Simulation summary

At the transition-state theory on ωB97M-V//r²SCAN+rVV10 level, tetrakis(dimethylamido)hafnium adsorbed on a full inhibitor layer of trimethoxy(propyl)silane (bound by Si(nPr)(OMe)3 + H* → SiC5H13O2* + CH4O; 2.8 per nm²) on a-SiO$_{2}$ with a surface OH coverage of 4.1 per nm² (1.45 nm² surface unit cell, gas-phase pressure of 10 Pa) (remark: not checked against measurements; one patch of a glass that a learned potential made; the slab has a lower form; with estimated vibrations) shows a log10 of the fractional coverage of physisorbed or chemisorbed intact molecules in equilibrium with the gas at 250 °C, not counting reactions of -8.7. At the transition-state theory on optB88-vdW//r²SCAN+rVV10 level, TiCl4 adsorbed on a full inhibitor layer of butanethiol (bound by BuSH → C4H9S* + ½ H2; 5.7 per nm²), less one molecule per cell, on bare Ru(0001) (1.57 nm² cell, gas at 10 Pa) (remark: not checked against measurements; each molecule is taken to wait as the bound ion; it binds more strongly between the inhibitors; the adsorbed precursor is ionized, so this holds only at about one per cell; with estimated vibrations) shows a log10 of the fractional coverage of physisorbed or chemisorbed intact molecules in equilibrium with the gas at 250 °C, not counting reactions of -2.8. At the transition-state theory on optB88-vdW//r²SCAN+rVV10 level, HfCl4 adsorbed on a full inhibitor layer of bis(dimethylamino)dimethylsilane (bound by SiMe2(NMe2)2 + H* → SiC4H12N* + C2H7N; 2.0 per nm²), less one molecule per cell, on β-Si$_{3}$N$_{4}$(0001) slab carrying 6.0 OH and 6.0 NH surface groups per nm² (1.50 nm² surface unit cell, gas-phase pressure of 10 Pa) (remark: not checked against measurements; the slab has a lower form; with estimated vibrations) shows a log10 of the fractional coverage of physisorbed or chemisorbed intact molecules in equilibrium with the gas at 250 °C, not counting reactions of 0.0.